First-principles data

Sb₅ScSe₃Te₆ (space group P1), neutral Te vacancy (VTe) (site 1 of 6), simulation box of 30 atoms by HISS+SOC => calculated largest eigenvalue gap in the neighborhood of the Fermi level 0.873 eV, calculated HOMO-LUMO gap 0.873 eV
Sc4GaC2Bi (space group P-6m2), (11-20) surface, 5.0 Å film by HISS => calculated bandgap 0.00 eV
CaMg3Al8 (space group P3m1), neutral Al vacancy (site 4 of 4), 36-atom cell by HSE06 => electronic DOS in a window of about ±0.4 eV centered on the Fermi energy 0.388 states/eV per atom
ordered TaSe₀.₂₅S₂.₇₅ (space group Pm) by r2SCAN+rVV10 => threshold energy for strong absorption (10 per micrometer) 1.486 eV, reflectance at 589 nm 40.71 %, refractive index n (λ = 589 nm) 4.288, k (589 nm) 0.984, refractive index n (λ = 193 nm) 1.992, k (193 nm) 2.316
Co₂CuNi(11-20) slab (space group P3m1), slab thickness = 6.2 Å by HSE06 => electronic DOS in a window of about ±0.2 eV centered on the Fermi energy 0.239 states/eV per atom, spin polarisation of the electronic states near the Fermi level -13.37 %, maximum spin magnetic moment on a single atom 2.145 μ_B
Se₄SnZr, nanosheet by HSE06 (remark: doubtful) => ionization potential 5.89 eV
Au₃InMg₄(10-10) slab (space group R-3m), slab thickness = 6.8 Å by r2SCAN (remark: doubtful: the cells may differ in a second way, such as a distortion that only some of them made, so their differences needn't come from the stated change) => γ_surf 0.85 J m⁻²
BaCd₂Cs₂O₄ (space group C2/m) by PBEsol => E_f -1.48 eV atom⁻¹